Simulation summary

HSE06 + Boltzmann transport with a constant mean free path gives BaSn3 (No. 194) (relaxed using the r2SCAN functional) (remark: not checked against measurements) a transverse ordinary magnetoresistance Δρ/ρ_0 (three-axis mean, B × mean free path = 100 T·nm) of 3.1 %, a transverse ordinary magnetoresistance Δρ/ρ_0 (three-axis mean, B × mean free path = 1000 T·nm) of 59 %, a relative resistivity change from orbital motion in a longitudinal magnetic field, averaged over three axes at Bℓ = 100 T nm of 1.5 % and a relative resistivity change from orbital motion in a longitudinal magnetic field, averaged over three axes at Bℓ = 1000 T nm of 23 %. LAK + Boltzmann transport with a constant mean free path predicts that SrSnP (No. 129) (relaxed using the r2SCAN functional) (remark: not checked against measurements; without dispersion, so weakly bound layers or chains may lie too far apart) has a transverse ordinary magnetoresistance Δρ/ρ_0 (three-axis mean, B × mean free path = 100 T·nm) of 0.60 %, a transverse ordinary magnetoresistance Δρ/ρ_0 (three-axis mean, B × mean free path = 1000 T·nm) of 18 %, a relative resistivity change from orbital motion in a longitudinal magnetic field, averaged over three axes at Bℓ = 100 T nm of 0.13 % and a relative resistivity change from orbital motion in a longitudinal magnetic field, averaged over three axes at Bℓ = 1000 T nm of 3.6 %. HSE06 + Boltzmann transport with a constant mean free path predicts that Y2Ni2In (No. 65) (r²SCAN geometry, c < a < b setting) (remark: not checked against measurements) has a transverse ordinary magnetoresistance Δρ/ρ_0 (three-axis mean, B × mean free path = 100 T·nm) of 2.1 %, a transverse ordinary magnetoresistance Δρ/ρ_0 (three-axis mean, B × mean free path = 1000 T·nm) of 53 %, a relative resistivity change from orbital motion in a longitudinal magnetic field, averaged over three axes at Bℓ = 100 T nm of 0.72 % and a relative resistivity change from orbital motion in a longitudinal magnetic field, averaged over three axes at Bℓ = 1000 T nm of 16 %. r²SCAN + Boltzmann transport with a constant mean free path predicts that Mg2Ni3Si (No. 166) (relaxed using the r2SCAN functional) (remark: not checked against measurements) has a transverse ordinary magnetoresistance Δρ/ρ_0 (three-axis mean, B × mean free path = 100 T·nm) of 2.2 %, a transverse ordinary magnetoresistance Δρ/ρ_0 (three-axis mean, B × mean free path = 1000 T·nm) of 70 %, a relative resistivity change from orbital motion in a longitudinal magnetic field, averaged over three axes at Bℓ = 100 T nm of 1.2 % and a relative resistivity change from orbital motion in a longitudinal magnetic field, averaged over three axes at Bℓ = 1000 T nm of 33 %. r²SCAN + Boltzmann transport with a constant mean free path gives HgTaS2 (No. 166) (relaxed using the r2SCAN functional) (remark: not checked against measurements; without dispersion, so weakly bound layers or chains may lie too far apart; the lattice has imaginary phonons at 295 K in one or more functionals) a transverse ordinary magnetoresistance Δρ/ρ_0 (three-axis mean, B × mean free path = 100 T·nm) of 0.65 %, a transverse ordinary magnetoresistance Δρ/ρ_0 (three-axis mean, B × mean free path = 1000 T·nm) of 30 %, a relative resistivity change from orbital motion in a longitudinal magnetic field, averaged over three axes at Bℓ = 100 T nm of 0.30 % and a relative resistivity change from orbital motion in a longitudinal magnetic field, averaged over three axes at Bℓ = 1000 T nm of 16 %. PBEsol + Boltzmann transport with a constant mean free path predicts that SrCd2Ga2 (I4/mmm) (r2SCAN structure) (remark: not checked against measurements) has a transverse ordinary magnetoresistance Δρ/ρ_0 (three-axis mean, B × mean free path = 100 T·nm) of 0.98 %, a transverse ordinary magnetoresistance Δρ/ρ_0 (three-axis mean, B × mean free path = 1000 T·nm) of 30 %, a relative resistivity change from orbital motion in a longitudinal magnetic field, averaged over three axes at Bℓ = 100 T nm of 0.30 % and a relative resistivity change from orbital motion in a longitudinal magnetic field, averaged over three axes at Bℓ = 1000 T nm of 8.7 %. r²SCAN with spin–orbit coupling + Boltzmann transport with a constant mean free path predicts that Bi2Ta3S6 (No. 193) (relaxed using the r2SCAN functional) (remark: not checked against measurements) has a transverse ordinary magnetoresistance Δρ/ρ_0 (three-axis mean, B × mean free path = 100 T·nm) of 5.2 %, a transverse ordinary magnetoresistance Δρ/ρ_0 (three-axis mean, B × mean free path = 1000 T·nm) of 78 %, a relative resistivity change from orbital motion in a longitudinal magnetic field, averaged over three axes at Bℓ = 100 T nm of 0.24 % and a relative resistivity change from orbital motion in a longitudinal magnetic field, averaged over three axes at Bℓ = 1000 T nm of 2.7 %. r²SCAN with spin–orbit coupling + Boltzmann transport with a constant mean free path gives MoAl4 (Cm) (r2SCAN structure, axes c < a < b) (remark: not checked against measurements) a transverse ordinary magnetoresistance Δρ/ρ_0 (three-axis mean, B × mean free path = 100 T·nm) of 1.2 %, a transverse ordinary magnetoresistance Δρ/ρ_0 (three-axis mean, B × mean free path = 1000 T·nm) of 40 %, a relative resistivity change from orbital motion in a longitudinal magnetic field, averaged over three axes at Bℓ = 100 T nm of 0.42 % and a relative resistivity change from orbital motion in a longitudinal magnetic field, averaged over three axes at Bℓ = 1000 T nm of 13 %.